Calculated properties

We ran r²SCAN+D3(BJ) on beta-Ag₂Te ([010], [100] shear strain component = +3%) (remark: doubtful) and found that its electronic DOS in a window of about ±0.4 eV centered on the Fermi energy is 0.040 states/eV per atom.
When cubic Mn₃GaN (Pm3̄m, cubic) (magnetic ordering: ferromagnetic) is calculated with LDA, the electronic DOS in a window of about ±0.4 eV centered on the Fermi energy is 0.792 states/eV per atom, the spin polarisation of the electronic states near the Fermi level is -15.06 % and the largest local spin magnetic moment μ_spin is 1.101 μ_B. As measured, Mn3GaN (cubic, Pm-3m) has an ordered moment of 2.34 μB (for Mn, 4.2 K).